Relaxed structures from a DFT study of Fe on Ga's site at the As core of the perfect 60° dislocation in GaAs (F-43m)

They can include metastable forms and reference structures, such as a clean host or a free molecule. Learned potentials proposed many of the starting structures, and made any amorphous part.

The defect in the dipole's cell (As288FeGa287, net moment 3 μB), relaxed in r2SCAN:
576
Lattice="18.9511 -19.7375 -0.8986 22.6495 19.7375 0.508 0 0 16.0337" pbc="T T T"
As 24.824 -0.43 -0.215
As 23.016 -3.706 0.019
Ga 18.317 -2.883 -0.006
Ga 25.321 -2.867 0.023
Ga 23.18 -6.169 0.146
As 16.077 -3.751 0.063
As 20.65 -16.861 0.204
Ga 23.029 -16.024 0.203
As 23.191 -13.556 0.235
As 25.607 -10.268 0.236
Ga 20.928 -9.451 0.222
As 20.875 -6.99 0.163
As 27.958 -6.914 0.215
Ga 16.26 -6.192 0.216
As 30.337 -3.431 0.195
Ga 16.128 -16.043 0.263
As 16.282 -13.591 0.32
Ga 25.552 -12.758 0.26
Ga 18.582 -12.74 0.261
As 18.626 -10.285 0.262
Ga 27.952 -9.432 0.284
Ga 30.299 -5.987 0.28
Ga 14.07 -9.483 0.371
As 14.008 -7.063 0.364
Ga 11.66 -3.05 0.369
As 11.158 -0.667 0.394
As 11.784 -10.286 0.503
Ga 32.877 -2.736 0.497
Ga 9.476 -6.364 0.611
As 7.163 -7.048 0.72
As 9.47 -3.98 0.737
As 40.433 -0.441 0.655
As 33.503 -0.316 0.737
Ga 35.914 0.446 0.691
As 36.463 2.867 0.835
Ga 5.164 -2.858 0.875
Ga 8.165 0.336 1.046
Ga 1.206 0.44 1.034
Ga 32.14 3.971 1.007
Ga 34.446 7.046 0.956
As 5.73 -0.444 1.061
As 8.831 2.753 1.145
As 29.904 3.111 1.144
As 32.133 6.359 1.058
Ga 27.563 7.076 1.241
Ga 29.817 10.283 1.16
Ga 11.357 3.465 1.299
As 11.316 6.013 1.271
Ga 13.653 6.932 1.342
As 13.658 9.452 1.286
As 27.524 9.496 1.256
Ga 25.332 13.587 1.338
Ga 25.445 3.744 1.418
As 18.406 6.156 1.418
As 25.314 6.189 1.356
Ga 20.712 6.984 1.41
As 20.67 9.445 1.381
Ga 16.003 10.276 1.356
Ga 22.975 10.281 1.353
As 23.027 12.737 1.38
As 16.063 12.763 1.359
Ga 18.425 13.558 1.399
As 25.498 16.039 1.419
As 16.254 2.839 1.485
As 23.209 2.862 1.513
Ga 18.556 3.69 1.506
As 18.622 16.021 1.457
Ga 20.998 16.861 1.461
As 14.45 -0.534 1.607
Ga 16.68 0.39 1.692
Ga 23.612 0.422 1.743
As 21.354 -0.438 1.763
As 28.275 -0.355 1.782
As 19.512 -3.715 2.019
Ga 21.788 -2.88 1.989
As 26.606 -3.653 2.07
Ga 14.931 -2.938 2.064
Ga 28.95 -2.767 2.128
Ga 30.271 0.906 2.071
Ga 19.54 -16.023 2.215
Ga 22.04 -12.731 2.238
As 22.095 -10.266 2.227
Ga 24.423 -9.448 2.229
As 17.419 -7.012 2.219
As 24.39 -6.973 2.165
Ga 19.696 -6.17 2.157
Ga 26.715 -6.132 2.194
As 17.206 -16.892 2.251
As 19.713 -13.565 2.257
Ga 15.186 -12.739 2.335
As 29.118 -10.316 2.306
Ga 17.484 -9.459 2.269
As 31.475 -6.883 2.315
As 15.205 -10.307 2.355
Ga 12.874 -6.281 2.389
As 12.751 -3.87 2.361
Ga 10.641 -9.519 2.533
Ga 33.853 -6.12 2.458
As 34.014 -3.636 2.507
As 10.611 -7.121 2.591
Ga 36.451 -2.862 2.568
Ga 6.075 -6.209 2.749
As 36.971 -0.433 2.682
Ga 39.354 0.415 2.667
Ga 8.461 -3.095 2.785
Ga 32.574 0.732 2.786
As 6.158 -3.777 2.851
Ga 35.466 3.79 2.859
As 35.542 6.211 2.938
As 2.268 -0.418 3.034
As 33.175 3.086 2.979
As 9.055 -0.726 3.093
Ga 4.647 0.436 3.052
As 5.206 2.864 3.103
Ga 7.653 3.621 3.143
Ga 30.998 7.116 3.086
As 30.966 9.517 3.142
Ga 28.762 3.905 3.166
As 7.76 6.114 3.168
As 28.72 6.312 3.227
As 12.667 2.706 3.343
Ga 10.138 6.891 3.254
As 24.113 9.456 3.349
Ga 12.486 10.323 3.269
Ga 26.395 10.305 3.277
As 26.426 12.74 3.325
As 26.598 2.915 3.427
Ga 14.988 3.639 3.447
As 14.878 6.125 3.369
As 21.882 6.161 3.419
Ga 17.206 6.968 3.409
Ga 24.162 7.007 3.365
As 17.178 9.445 3.369
Ga 19.508 10.264 3.385
As 19.57 12.729 3.4
Ga 21.9 13.562 3.394
Ga 24.427 16.887 3.436
Ga 13.149 0.24 3.499
As 19.764 2.859 3.535
Ga 22.038 3.705 3.502
As 22.093 16.019 3.458
As 17.892 -0.445 3.745
Ga 20.154 0.412 3.732
Ga 27.041 0.5 3.732
As 24.821 -0.43 3.788
As 23.016 -3.706 4.022
Ga 18.338 -2.882 4.006
Ga 25.32 -2.867 4.028
As 16.102 -3.752 4.086
As 20.646 -16.861 4.212
Ga 23.024 -16.021 4.208
As 23.189 -13.555 4.242
As 25.606 -10.269 4.243
Ga 20.929 -9.452 4.228
As 20.875 -6.991 4.168
As 27.958 -6.916 4.222
Ga 16.269 -6.196 4.225
Ga 23.18 -6.169 4.152
As 30.337 -3.432 4.203
Ga 16.129 -16.046 4.268
As 16.283 -13.595 4.322
Ga 25.551 -12.76 4.262
Ga 18.583 -12.743 4.268
As 18.627 -10.287 4.267
Ga 27.952 -9.435 4.288
Ga 30.299 -5.988 4.287
Ga 14.077 -9.504 4.375
As 14.023 -7.087 4.366
Ga 11.642 -3.046 4.372
As 11.136 -0.673 4.418
As 11.786 -10.291 4.514
Ga 32.878 -2.736 4.505
Ga 9.475 -6.371 4.627
As 7.162 -7.052 4.729
As 40.421 -0.441 4.664
As 33.506 -0.317 4.745
Ga 35.918 0.445 4.7
As 9.464 -3.987 4.751
As 36.464 2.867 4.843
Ga 5.164 -2.863 4.879
Ga 1.188 0.442 5.04
Ga 32.14 3.969 5.015
Ga 34.446 7.042 4.965
As 5.683 -0.443 5.064
Ga 8.104 0.314 5.072
As 32.133 6.357 5.066
As 8.813 2.731 5.152
As 29.904 3.109 5.152
Ga 27.564 7.075 5.249
Ga 29.816 10.279 5.17
Ga 11.346 3.434 5.304
As 11.314 5.994 5.28
Ga 13.648 6.923 5.349
As 13.655 9.445 5.293
As 27.523 9.494 5.265
Ga 25.33 13.585 5.346
Ga 25.446 3.744 5.425
As 18.403 6.152 5.426
As 25.315 6.189 5.364
Ga 20.71 6.982 5.418
As 20.668 9.443 5.389
Ga 16 10.272 5.364
Ga 22.973 10.279 5.361
As 23.025 12.735 5.388
As 16.061 12.76 5.367
Ga 18.422 13.556 5.407
As 25.498 16.036 5.424
As 16.248 2.832 5.493
As 23.211 2.862 5.521
Ga 18.552 3.686 5.515
As 18.617 16.02 5.466
Ga 20.992 16.86 5.471
As 14.419 -0.538 5.65
Ga 16.662 0.38 5.706
As 21.366 -0.438 5.772
As 28.272 -0.356 5.789
Ga 23.621 0.424 5.751
As 19.53 -3.716 6.028
Ga 21.801 -2.88 5.997
As 26.603 -3.653 6.078
Ga 14.943 -2.935 6.079
Ga 28.947 -2.768 6.135
Ga 30.27 0.903 6.076
Ga 19.54 -16.024 6.226
Ga 22.039 -12.732 6.247
As 22.093 -10.266 6.236
Ga 24.421 -9.449 6.236
As 17.426 -7.015 6.227
As 24.388 -6.973 6.173
Ga 19.702 -6.172 6.164
Ga 26.714 -6.133 6.201
As 17.204 -16.888 6.263
As 19.711 -13.565 6.267
Ga 15.19 -12.752 6.34
As 29.117 -10.315 6.312
Ga 17.488 -9.463 6.277
As 31.475 -6.884 6.322
As 12.776 -3.911 6.312
As 15.214 -10.324 6.358
Ga 12.881 -6.317 6.385
Ga 10.641 -9.525 6.545
Ga 33.853 -6.12 6.466
As 34.014 -3.635 6.516
As 10.61 -7.127 6.605
Ga 36.451 -2.862 6.578
As 36.973 -0.432 6.693
Ga 39.357 0.418 6.683
Ga 6.075 -6.212 6.759
Ga 8.459 -3.086 6.802
Ga 32.573 0.731 6.793
As 6.158 -3.781 6.856
Ga 35.465 3.788 6.868
As 35.542 6.209 6.948
As 2.246 -0.416 7.04
As 33.174 3.085 6.988
As 9.043 -0.723 7.105
Ga 4.609 0.444 7.052
As 5.198 2.866 7.108
Ga 7.646 3.628 7.142
Ga 30.998 7.113 7.094
Ga 28.762 3.903 7.175
As 7.756 6.119 7.173
As 28.719 6.309 7.235
As 30.966 9.513 7.151
Ga 10.134 6.894 7.254
Ga 12.486 10.323 7.275
Ga 26.395 10.304 7.285
As 26.425 12.739 7.333
As 12.664 2.694 7.37
As 26.598 2.914 7.435
As 14.877 6.123 7.377
As 21.883 6.162 7.427
Ga 17.206 6.968 7.416
Ga 24.162 7.008 7.373
As 17.178 9.445 7.377
As 24.113 9.456 7.357
Ga 19.508 10.264 7.393
As 19.569 12.729 7.408
Ga 21.898 13.561 7.402
Ga 24.426 16.885 7.442
As 19.767 2.861 7.543
Ga 14.989 3.636 7.458
Ga 22.041 3.706 7.509
As 22.092 16.019 7.465
Ga 13.244 0.258 7.631
As 17.907 -0.444 7.746
Ga 20.165 0.414 7.736
Ga 27.043 0.499 7.741
As 24.822 -0.431 7.799
As 23.015 -3.706 8.036
Ga 18.355 -2.879 8.01
Ga 25.32 -2.868 8.039
As 16.125 -3.752 8.085
As 20.647 -16.86 8.224
Ga 23.025 -16.023 8.219
Ga 20.927 -9.451 8.238
As 20.874 -6.99 8.18
As 27.957 -6.916 8.23
Ga 16.272 -6.199 8.231
Ga 23.179 -6.169 8.162
As 30.336 -3.432 8.211
Ga 16.128 -16.041 8.282
As 16.28 -13.589 8.338
As 23.189 -13.556 8.252
Ga 25.551 -12.759 8.271
Ga 18.581 -12.742 8.278
As 18.625 -10.285 8.279
As 25.606 -10.269 8.251
Ga 27.951 -9.434 8.295
Ga 30.298 -5.988 8.295
Ga 14.086 -9.526 8.375
As 14.039 -7.117 8.358
Ga 11.704 -3.202 8.359
As 11.214 -0.814 8.435
As 11.787 -10.29 8.526
Ga 32.877 -2.736 8.514
Ga 9.475 -6.378 8.648
As 7.161 -7.059 8.738
As 40.429 -0.439 8.68
Ga 35.916 0.446 8.709
As 9.467 -3.993 8.76
As 33.504 -0.316 8.754
Ga 5.167 -2.865 8.884
As 36.464 2.867 8.852
Ga 8.045 0.338 9.039
Ga 32.14 3.969 9.024
Ga 34.445 7.043 8.975
As 5.654 -0.434 9.052
Ga 1.201 0.441 9.064
As 32.132 6.356 9.075
As 8.802 2.74 9.153
As 29.903 3.109 9.161
Ga 29.815 10.274 9.178
Ga 11.334 3.464 9.306
As 11.311 6.011 9.285
Ga 27.563 7.073 9.258
As 13.656 9.449 9.301
As 27.522 9.492 9.273
Ga 25.445 3.743 9.434
As 18.409 6.16 9.434
As 25.314 6.187 9.373
Ga 13.652 6.929 9.355
Ga 20.715 6.987 9.426
As 20.67 9.447 9.397
Ga 16.002 10.275 9.372
Ga 22.975 10.281 9.369
As 23.026 12.737 9.396
As 16.063 12.762 9.375
Ga 18.424 13.558 9.416
Ga 25.33 13.586 9.353
As 25.499 16.038 9.431
As 16.261 2.84 9.502
As 23.211 2.861 9.529
Ga 18.561 3.695 9.522
As 18.621 16.021 9.476
Ga 20.997 16.862 9.482
As 14.491 -0.508 9.711
Ga 16.724 0.394 9.721
As 21.364 -0.438 9.783
As 28.273 -0.356 9.798
Ga 23.619 0.422 9.76
As 19.518 -3.715 10.047
Ga 21.793 -2.88 10.012
As 26.603 -3.653 10.087
Ga 14.951 -2.947 10.064
Ga 28.948 -2.768 10.144
Ga 30.269 0.905 10.087
Ga 19.54 -16.022 10.236
As 22.093 -10.266 10.245
Ga 24.421 -9.449 10.245
As 17.42 -7.012 10.241
As 24.388 -6.973 10.182
Ga 19.696 -6.17 10.176
Ga 26.714 -6.133 10.209
As 17.205 -16.887 10.273
As 19.711 -13.564 10.276
Ga 22.04 -12.732 10.257
As 29.117 -10.309 10.32
Ga 17.483 -9.459 10.288
As 31.475 -6.882 10.331
As 12.83 -3.974 10.32
Ga 15.186 -12.737 10.358
As 15.204 -10.306 10.385
Ga 12.916 -6.354 10.384
Ga 33.854 -6.119 10.475
As 34.015 -3.635 10.524
Ga 10.638 -9.511 10.555
As 10.623 -7.115 10.623
Ga 36.452 -2.861 10.587
As 36.972 -0.432 10.702
Ga 39.356 0.418 10.692
Ga 6.067 -6.224 10.766
Ga 8.456 -3.121 10.827
Ga 32.573 0.732 10.802
As 6.151 -3.795 10.862
Ga 35.465 3.79 10.877
As 33.174 3.086 10.997
As 35.542 6.21 10.957
As 11.244 -1.039 11.135
As 8.863 -0.693 11.075
As 2.279 -0.416 11.062
Ga 4.66 0.441 11.09
As 5.206 2.869 11.122
Ga 7.648 3.631 11.149
Ga 30.998 7.115 11.104
Ga 28.761 3.904 11.184
As 7.757 6.121 11.184
As 28.719 6.311 11.244
As 30.966 9.515 11.16
Ga 10.133 6.903 11.264
Ga 12.487 10.326 11.284
Ga 26.393 10.301 11.294
As 26.419 12.735 11.341
As 12.663 2.79 11.385
As 26.598 2.915 11.444
As 14.886 6.143 11.385
As 21.884 6.162 11.435
Ga 17.215 6.979 11.425
Ga 24.162 7.007 11.382
As 17.183 9.453 11.386
As 24.112 9.454 11.366
Ga 19.513 10.269 11.402
As 19.573 12.733 11.417
Ga 21.903 13.565 11.411
Ga 15.015 3.664 11.468
Ga 22.042 3.707 11.518
As 22.099 16.022 11.475
Ga 24.435 16.888 11.453
Ga 13.173 0.379 11.596
As 19.769 2.861 11.551
As 17.916 -0.443 11.771
As 24.822 -0.431 11.808
Ga 20.171 0.415 11.755
Ga 27.042 0.5 11.75
As 23.015 -3.706 12.045
Ga 18.332 -2.883 12.034
Ga 25.32 -2.868 12.048
As 16.094 -3.75 12.108
As 20.649 -16.86 12.232
Ga 23.028 -16.022 12.232
Ga 20.927 -9.451 12.247
As 20.873 -6.99 12.189
As 27.957 -6.914 12.239
Ga 16.261 -6.194 12.245
Ga 23.179 -6.17 12.171
As 30.336 -3.431 12.22
Fe 11.7 -3.117 12.242
Ga 16.127 -16.04 12.29
As 16.28 -13.588 12.347
As 23.19 -13.555 12.261
Ga 25.551 -12.758 12.282
Ga 18.581 -12.74 12.287
As 18.624 -10.284 12.288
As 25.606 -10.268 12.26
Ga 27.951 -9.432 12.305
Ga 30.299 -5.987 12.304
Ga 14.076 -9.492 12.409
As 14.017 -7.077 12.414
As 11.787 -10.289 12.532
Ga 32.877 -2.736 12.522
Ga 9.473 -6.305 12.648
As 7.17 -7.043 12.745
As 40.432 -0.439 12.686
Ga 35.915 0.446 12.717
As 9.539 -3.922 12.791
As 33.503 -0.316 12.763
Ga 5.186 -2.861 12.895
As 36.463 2.868 12.861
Ga 32.14 3.97 13.033
Ga 34.446 7.045 12.983
As 5.758 -0.436 13.083
Ga 1.204 0.441 13.069
Ga 8.19 0.387 13.134
As 32.133 6.358 13.084
As 8.836 2.788 13.173
As 29.903 3.11 13.17
Ga 29.819 10.288 13.186
As 11.315 6.04 13.301
Ga 27.565 7.078 13.266
As 13.659 9.457 13.31
As 27.527 9.498 13.282
Ga 11.362 3.512 13.352
Ga 25.446 3.745 13.443
As 18.408 6.158 13.443
As 25.316 6.19 13.382
Ga 13.66 6.94 13.368
Ga 20.714 6.986 13.435
As 20.671 9.447 13.406
Ga 16.005 10.279 13.381
Ga 22.976 10.282 13.378
As 23.03 12.739 13.405
As 16.065 12.766 13.384
Ga 18.426 13.56 13.424
Ga 25.335 13.589 13.363
As 25.511 16.043 13.44
As 16.257 2.846 13.512
As 23.212 2.862 13.538
Ga 18.562 3.692 13.531
As 18.622 16.023 13.484
Ga 20.998 16.862 13.489
As 14.41 -0.529 13.621
Ga 16.655 0.392 13.703
As 21.369 -0.439 13.796
As 28.272 -0.355 13.808
Ga 23.623 0.424 13.772
Ga 21.794 -2.881 14.02
As 19.52 -3.717 14.056
As 26.604 -3.653 14.096
Ga 14.865 -2.955 14.071
Ga 30.269 0.905 14.095
Ga 19.54 -16.022 14.243
As 17.42 -7.012 14.249
As 24.388 -6.973 14.191
Ga 19.697 -6.172 14.186
Ga 26.715 -6.133 14.219
Ga 28.948 -2.767 14.153
As 17.205 -16.888 14.28
As 19.712 -13.563 14.284
Ga 22.04 -12.731 14.266
As 22.094 -10.266 14.254
As 29.117 -10.304 14.332
Ga 17.484 -9.458 14.297
Ga 24.422 -9.449 14.255
As 31.476 -6.88 14.34
As 12.663 -3.834 14.33
Ga 15.186 -12.738 14.366
As 15.206 -10.308 14.394
Ga 12.862 -6.236 14.422
Ga 33.854 -6.118 14.484
As 34.015 -3.634 14.533
Ga 10.639 -9.511 14.555
As 10.61 -7.115 14.611
Ga 36.452 -2.861 14.594
As 36.971 -0.432 14.709
Ga 39.355 0.418 14.697
Ga 6.075 -6.209 14.772
Ga 8.453 -3.11 14.799
Ga 32.572 0.732 14.81
As 6.15 -3.777 14.884
Ga 35.465 3.79 14.885
As 33.174 3.086 15.005
As 35.542 6.211 14.965
As 9.087 -0.744 15.101
As 2.289 -0.416 15.06
Ga 4.675 0.433 15.086
As 5.212 2.867 15.13
Ga 30.998 7.118 15.111
Ga 7.653 3.638 15.177
Ga 28.762 3.906 15.192
As 7.759 6.127 15.196
As 30.966 9.518 15.167
As 28.72 6.312 15.253
Ga 10.135 6.911 15.285
Ga 12.488 10.328 15.295
Ga 26.395 10.306 15.302
As 12.674 2.723 15.376
As 14.882 6.134 15.396
As 21.883 6.161 15.444
Ga 17.211 6.974 15.434
Ga 24.162 7.008 15.39
As 17.181 9.45 15.394
As 24.114 9.456 15.374
Ga 19.511 10.267 15.41
As 19.573 12.732 15.425
As 26.426 12.741 15.351
Ga 21.903 13.564 15.419
Ga 13.167 0.254 15.533
As 26.598 2.916 15.453
Ga 14.995 3.65 15.474
Ga 22.039 3.705 15.527
As 22.101 16.021 15.482
Ga 24.438 16.889 15.459
As 19.765 2.86 15.56
As 17.883 -0.444 15.755
Ga 20.147 0.41 15.75
Ga 27.043 0.501 15.76
